Computed values

O vacancy near the interface of orthorhombic HfO2(100) on amorphous Al2O3, 3-coordinated site (all Al) in amorphous Al2O3, 4.2 Å away from interface 1
functional: HISS
remark: one site in one model; a metastable level in HSE06; not converged with the cell's size; a lower structure may be missing; the same calculation in HSE06 missed its lab check
Fermi energy, from the orthorhombic HfO2 VBM, at which charge states +2 and +1 are equally stable: 4.48 eV

hydrogen at an interstitial site near the junction of orthorhombic-phase HfO2(100) and amorphous SiO2, within amorphous SiO2, 6.4 Å off interface 1, attached to 1 O in charge state q = +1, to 1 Si in charge state q = -1
functional: r2SCAN meta-GGA
remark: one site in one model; a metastable level in HSE06; the H stays a proton, with its electrons on the stack's own atoms; the same calculation in HSE06 missed its lab check
Fermi energy, from the orthorhombic HfO2 VBM, at which charge states +1 and 0 are equally stable: 3.79 eV